Simulation summary

formula & symmetry & system & functional & remark & result \\
\hline
gaseous AcOtBu & - & name: tert-butyl acetate & G0W0@ωB97X-D3(BJ)//ωB97X-D3(BJ) & not checked against measurements & ionisation energy of occupied level 17, counted from the highest, degenerate levels grouped 20.4 eV; ionisation energy of occupied level 18, counted from the highest, degenerate levels grouped 22.7 eV; ionisation energy of occupied level 19, counted from the highest, degenerate levels grouped 24.0 eV; ionisation energy of occupied level 20, counted from the highest, degenerate levels grouped 25.9 eV; ionisation energy of occupied level 21, counted from the highest, degenerate levels grouped 31.0 eV; ionisation energy of occupied level 22, counted from the highest, degenerate levels grouped 33.5 eV \\
extra Rh atom in borophosphosilicate glass at a 3:2:14 ratio of B to P to Si & - & cell average, taking the minimum-energy configuration from each cell & HSE06 on r2SCAN geometries & not checked against measurements; the glass is a bond-switching model; inside a band & (+2/+3) CTL above the VBM -0.42 eV \\
decomposition of adsorbed CH2 to adsorbed CH and adsorbed H on silicon-terminated TaSi2(10-12) with 15.7 preadsorbed silicon atoms per square nanometer & - & supercell area of 1.53 nm² & RPBE//rev-vdW-DF2 & the layer has a lower arrangement that the search missed; the barrier may be too high, as the path starts above the reactants' lowest state; the surface itself rearranges; the layer is metastable; only an estimate, as no saddle converged & reaction barrier measured from the adsorbed reactant 1.87 eV; change in apparent activation energy relative to the clean surface, both measured from the gas phase 0.43 eV \\
Ar segregated to the coincidence interface between Mo(110) and body-centered cubic Ta(110) & - & area per solute 0.63 nm², surface cell ratio 9:8, relative rotation 19.5°, residual Ta strain 1.1% / 1.1% & PBEsol & the same calculation in r2SCAN missed its lab check; an idealized interface, with no sites tried inside the Ta; an atom of the conductor has entered the other material & change in ideal work of separation per segregant atom, Rice-Wang thermodynamic model, segregant on the Mo fracture surface (negative if embrittling) -7.94 eV \\
Ga-Zn-O in the amorphous phase (Ga:Zn at. ratio 1:2) & - & Zn atom (neighbours O at 1.99, 2.00 and 2.02 Å; H at 1.61 Å; nearest metal Zn at 2.70 Å; 1.61 Å from the defect) at interstitial H (charge -1; as H on metal; nearest metals Zn at 1.6 Å, Zn at 1.7 Å, Zn at 2.9 Å, Zn at 3.1 Å and Ga at 3.2 Å) & HSE06 ΔSCF on r2SCAN geometries & not checked against measurements; a learned potential made the glass; usually not the lowest form at this charge; without the cell's charged background, about 0.2 eV higher per unit of positive charge & zinc 2p core-level binding energy minus its mean value in the film without defects 0.04 eV \\
rupture of the silicon–carbon bond of the low-k organosilicate model compound Si(OH)3-CH3 by the F⁻ anion in an aqueous medium & - & with 6 extra explicit water molecules and 1 M etchant, via an associative route & ωB97M-V/SMD//B3LYP-D4 & this method missed its lab check; the change with temperature is unreliable & ΔG‡(80 °C, largest rise from reactants or any earlier minimum) 163.4 kJ mol⁻¹; log10 of the Eyring rate constant per bond (s⁻¹) at 80 °C and 1 M etchant -11.3 \\
(010) β-Ga2O3 hydroxylated to 5.8 bridging and 5.8 terminal OH/nm² & - & Si atom (in C3H9Si; bonded to 3 C, and to O of the surface) of reacted SiMe3Cl (split into C3H9Si (on O) and Cl (on Ga)), surface concentration Γ = 0.73 nm⁻² & r2SCAN ΔSCF on r2SCAN+rVV10 geometries & its lab check passed, but had no case like this; other products may be lower & binding energy Eb of the silicon 2p3/2 level with respect to the vacuum level of the surface without adsorbates (calibrated to one measured line) 106.37 eV \\
reaction Rh(hfac)(CO)2* → Rh(CO)2* + hfac* on Rh(211) precovered with 5.6 O per nm² & - & 1.78 nm² cell, hfac: hexafluoroacetylacetonate & harmonic transition-state theory on RPBE//rev-vdW-DF2 & may be too fast, as any rise to the separated fragments isn't counted; DFT didn't follow the whole path & log₁₀ of the reaction probability per gas-surface collision at 300 °C, without blocking by the layer -18.2 \\
(44-81) TB in TaN (WC structure) & - & - & r2SCAN & not checked against measurements; a lower structure may exist & EGB 2.686 J/m2; excess volume per area, ΔV/A 0.48 Å \\
bare (-111) surface of monoclinic HfO2 & - & C atom (bonded to 3 H and Si; one of 3 alike) of intact adsorbed SiHMe3, surface concentration Γ = 0.76 nm⁻² & r2SCAN on r2SCAN+rVV10 geometries & - & Bader charge on C in the ground state -0.76 e; C Bader charge (core-hole state, incl. hole charge) -1.42 e; change in adsorbate Bader electron population from the ground state to the core-hole state (overestimates electron transfer) 0.09; initial-state C 1s CLS range over like atoms (max − min) 0.31 eV \\
amorphous Al2O3 with 7.2 OH per nm² & - & C atom (bonded to 2 H and 2 C; one of 4 alike) of intact adsorbed HexSH, coverage 0.45 per nm² & r2SCAN ΔSCF on r2SCAN+rVV10 geometries & its lab check passed, but had no case like this; one small patch, and a learned potential made the glass; the surface is metastable, as it has a lower form & binding energy Eb of the carbon 1s level with respect to the vacuum level of the surface without adsorbates (calibrated to one measured line) 290.15 eV \\
SiO2-covered Si3N4 & - & Si atom (bonded to 3 N at 1.70 to 1.71 Å and 1 Sb at 2.62 Å; bonded to the added Sb; 4.7 Å into the amorphous Si3N4 from the other interface) at a Si dangling bond (backed by three N) with Sb in place of the Si (charge -2; 6.5 Å into the amorphous Si3N4 from the interface) in a stack & HSE06 ΔSCF & atoms' shifts narrowly missed their lab check; one small model of the interface; the defect has rebonded away from its first site; the frozen core made Si's shifts 12% too large in test molecules & Si 2p CLS vs. mean BE inside defect-free a-Si3N4 -2.44 eV \\
AlAs & - & Cr_{Al}, charge state -1, 4 unpaired electrons, free-carrier scattering neglected, defect concentration 1 × 10²⁰ cm⁻³, T = 300 K, RTA & HSE06 (partly with r2SCAN force constants) + T-matrix and Boltzmann transport & the same calculation in r2SCAN missed its lab check on dopants that give free carriers; the defect's scattering is probably a little low; leaves out scattering by the defect's spin or reorientation; from a small supercell, whose images affect the defect strongly; the force constants are rough & phonon frequency at 50% cumulative lattice thermal conductivity 3.0 THz; phonon mean free path (MFP) at which cumulative κ reaches 50% of the total 54 nm \\
the reaction AlH2(Cp)* → AlH(Cp)* + H* on Al/Co-terminated CoAl(110) & - & - & RPBE//rev-vdW-DF2 & an adsorbate's ring lies on the surface, and has nearly left its metal & reaction barrier measured from the adsorbed reactant 0.04 eV \\
CH2/Mo3Si(110) (Si termination, CH3 precoverage 7.4 nm⁻²) & - & supercell area of 1.35 nm² & RPBE//rev-vdW-DF2 & the same calculation in rev-vdW-DF2 missed its lab check on clean surfaces; the layer rearranges into a lower form than its reference & ΔE_form (ref. CH4(g) and H2(g)) 2.21 eV; weakening of adsorption relative to the clean surface (positive if weaker) 0.92 eV \\
Si2CN4 & Aea2, orthorhombic & vanadium replacing silicon & HSE06 & less sure for a partly filled d or f shell; the carriers may be the host's own; a charge may not be stable; the host's gap may be too narrow; this method missed its lab check & (-2/-1) CTL above the VBM 5.13 eV; (-2/-1) CTL below the CBM 0.65 eV \\
CuAu-ordered GaAlAs2 & P-4m2 & Ba on Al's site, an ordered alloy & DD-RSH-CAM & this method missed its lab check & most positive stable charge 1 e; lowest thermodynamically stable charge state -1 e \\
non-polar orthorhombic (Pbcn) HfO2 with Y on 6.25% of the cation sites and W on 3.12% of the cation sites & - & stress-free, one quasi-random Hf29Y2WO64 cell & r2SCAN+rVV10 & - & volume/cation 36.71 Å^3 \\
In-Zn-O in the amorphous phase (In:Zn at. ratio 2:1) & - & O atom (bonded to 2 In and 2 Zn; 3.10 Å from the defect) at an O vacancy (charge +2; the missing O was bonded to 1 In and 3 Zn; nearest metals Zn at 1.9 Å, Zn at 2.3 Å, Zn at 2.4 Å, In at 2.5 Å and In at 3.3 Å) & r2SCAN & not checked against measurements; a learned potential made the glass; without the cell's charged background, about 0.2 eV higher per unit of positive charge; with the core hole its sign may differ & initial-state O 1s core-level shift (CLS) from the mean O binding energy in the defect-free film 0.08 eV; O 1s BE shift (initial state only, same atom, defective minus pristine) 0.12 eV \\
Cd replacing Al at the Σ7 (321)[-111] symmetrical tilt grain boundary in face-centred cubic Al & - & 52-site bicrystal, 4.9 Å wide at its narrowest, GBs every 14 Å, one Cd atom per 0.30 nm² of GB, strained along the GB normal at 0 K with lateral lattice constants fixed, ε = 0 at the pristine bicrystal length, positive = tensile & RPBE & - & normal stress under 0% tensile strain -1.0 GPa; normal stress under 3% tensile strain 1.9 GPa; normal stress under 6% tensile strain 3.8 GPa; normal stress under 9% tensile strain 5.0 GPa; normal stress under 12% tensile strain 5.0 GPa; normal stress under 15% tensile strain 5.9 GPa \\
amorphous TiSi2O6 & - & one CH4 molecule, at one cell's lowest site, centred 2.75 Å from the nearest atom of the undisturbed glass, closest contact H to O 2.48 Å & rev-vdW-DF2 on r2SCAN+rVV10 geometries & not checked against measurements; a learned potential made the glass; bonds of the glass change; counted from a lower form of the glass & binding energy of the dissolved species in the host (free gas as zero, negative if bound) 0.11 eV \\
substoichiometric polar Pca2_1 ZrO2 with uncompensated oxygen vacancies occupying 1.56% of the O sublattice & - & Zr32O63 supercell of a (001) film at +2% biaxial strain, uniform switching path through the tetragonal structure & HSE06 on r2SCAN+rVV10 geometries & - & computed band gap (at the transition state) 2.3 eV \\
amorphous SiO2 with 1.4 free OH per nm² & - & etch step (*O)3SiF + HF(g) + H2O(g) → (*O)2SiF2 + *OH + H2O(g) (HF breaking the Si-O back bond, with H2O as the proton's relay), at the Si that starts bonded to F at 1.58, O at 1.63, O at 1.63 and O at 1.65 Å, whose 1.65 Å bond breaks, 1.45 nm² cell & HSE06-D3(BJ)//r2SCAN+rVV10 & r2SCAN+rVV10 missed its lab check on barriers; a barrierless path may exist; a lower path may exist; one patch of a glass that a learned potential made; one site of one small amorphous model; other bonds change too; the saddle covers only part of the step; the surface is metastable, as it has a lower form & activation energy from the adsorbed state 1.09 eV; energy of the transition state with respect to the infinitely separated reactants 0.04 eV; Ea,rev (from adsorbed products) 2.52 eV \\
gaseous InF3(thf) & - & name: trifluoro(tetrahydrofuran)indium & G0W0@ωB97X-D3(BJ)//ωB97X-D3(BJ) & not checked against measurements & ionisation energy of occupied level 20, counted from the highest, degenerate levels grouped 34.2 eV; ionisation energy of occupied level 21, counted from the highest, degenerate levels grouped 34.5 eV \\
zinc-blende AlP & - & Ta_{Al}, charge state +2, free-carrier scattering neglected, defect concentration 1 × 10²⁰ cm⁻³ & r2SCAN + T-matrix and Boltzmann transport & this method missed its lab check on dopants that give free carriers; the defect's scattering is probably a little low & LTC at 300 K with a 20 nm boundary MFP 9.55 W/(m K); LTC at 300 K with a 100 nm boundary MFP 16.6 W/(m K); LTC at 300 K with a 1000 nm boundary MFP 23.1 W/(m K) \\
4H-SiC & P6_3mc, hexagonal & C_{i}-S_{C} complex, lowest formation energy configuration for each q & DD-r2SCAN & not checked against measurements & minimum eigenvalue of the elastic dipole tensor P(q = +1), electron chemical potential at the VBM (positive for a defect that expands the host) 12.5 eV; second-largest principal value of the elastic dipole tensor Pij at q = +1 with the Fermi level at the valence band edge (positive sign for expansion) 25.5 eV; maximum principal elastic dipole, charge +1, EF − E_VBM = 0 (positive for expansion) 54.5 eV \\
wurtzite GaN with Li on 8.33% of the cation sites and Si on 16.7% of the cation sites & - & stress-free, one quasi-random Ga36Si8Li4N48 cell, uniform polarization reversal through the layered hexagonal structure & r2SCAN+rVV10 & this method missed its lab check; real films switch at far lower fields & theoretical intrinsic coercivity from the steepest slope of the polarization-reversal path, forward 48.2 MV/cm; backward-switching intrinsic Ec, from the steepest gradient of the energy–polarization path 47.0 MV/cm \\
H3PO4-assisted aqueous Si–N bond hydrolysis at SiF2-NH in the cyclic silicon nitride cluster model SiF2NH(SiH2NH) & - & with 3 extra explicit water molecules and 1 M etchant, via an associative route & r2SCAN-D4/SMD//B3LYP-D4 & this method missed its lab check; another path, with a much lower barrier, may be taken instead; ωB97M-V's Si-N barriers are far below those from measured etch rates & ΔG‡(25 °C, largest rise from reactants or any earlier minimum) 45.4 kJ mol⁻¹; log10 of the Eyring rate constant per bond (s⁻¹) at 25 °C and 1 M etchant 4.8 \\
reaction Hf(cyclo[CCHCHCHCH])(CH3)2(Cp)* → Hf(CH3)2(Cp)* + cyclo[CCHCHCHCH]* on Si-terminated HfSi(210) (axes b < c < a) & - & - & harmonic transition-state theory on r2SCAN+rVV10//rev-vdW-DF2 & the same calculation in rev-vdW-DF2 missed its lab check on barriers & log10 of the reverse rate constant in s⁻¹ at 300 °C, per site at unit coverages -1.9 \\
a-InGaZnO (In:Ga:Zn = 1:3:6) & - & O atom (neighbours Ga at 1.90 Å (which has 4 O), Zn at 1.97 Å (4 O), Zn at 2.03 Å (3 O), In at 2.17 Å (5 O); 2.61 Å from the defect) at an O vacancy (charge 0; the missing O was bonded to 1 Ga and 3 Zn; nearest metals Ga at 1.6 Å, Zn at 1.7 Å, Zn at 1.8 Å, Zn at 2.7 Å and Zn at 3.0 Å), broadened by 1 eV, energy scale aligned to the experimental peak of ZnO & r2SCAN with a full core hole & such values missed their lab check; a learned potential made the glass & O K-edge absorption threshold (taken at a cross-section of 0.25 Mb) 532.56 eV; center of mass of the O K-edge XAS spectrum between 528 and 548 eV 538.75 eV; O K-edge XAS peak position (1st of 2 peaks) 534.3 eV; position of the 2nd of 2 oxygen K-edge absorption peaks 539.5 eV \\
β-Si3N4(0001) covered with NH2 (6.0 nm⁻²) and NH (6.0 nm⁻²) & - & band of the C-C stretch of CH bonded to two C and Ru (mixed with the bend of CH bonded to two C and Ru; 2 modes per cell) at the reacting site after the step N-H* + Ru(EtCp)(dmpd) → N-Ru(EtCp)* + Hdmpd (dmpd = 2,4-dimethylpentadienyl), 1.5 nm² surface cell & r2SCAN+rVV10 & such values missed their lab check in r2SCAN+rVV10; the product may have lower forms & harmonic wavenumber of the lowest mode in the band 1375 cm^-1; harmonic vibrational frequency of the band's highest mode 1396 cm^-1 \\
InGaZnO4 & P2/m, monoclinic & Sn_{Ga}-Li_{Zn} complex, Ga and Zn ordered in rows, charge +1, spin 1/2, about C1 symmetry, nucleus: Sn with 5 O at 1.96 to 2.08 Å, part of the defect, 4.14 Å from the atom with the most spin & PBEsol on HSE06 geometries & - & net spin within the atom's Voronoi cell 0.000 electrons \\